Calculated properties

1. SiH4_ad on the Si termination of tetragonal MoSi2(112) already bearing I adatoms at an areal density of 6.5 nm⁻², surface cell area 1.24 nm²: rev-vdW-DF2 (remark: the surface itself rearranges; the layer has a lower arrangement that the search missed) max. Si-H bond length (adsorbate) 1.50 angstrom
2. SiH3N(CH3)2 on Si-terminated Mo3Si(110) with a preadsorbed CO density of 3.0 × 10¹⁴ cm⁻², surface cell area 1.35 nm²: rev-vdW-DF2 max. Si-H bond length (adsorbate) 1.72 angstrom